Simulation summary

| formula | symmetry | functional | remark | mixing energy relative to BSeS and BTeS in the P1̄ structure [meV per atom] |
|---|---|---|---|---|
| B₄Te₃SeS₄ | P1 | r²SCAN | doubtful: it includes the strain energy of another functional's geometry | 1.490 |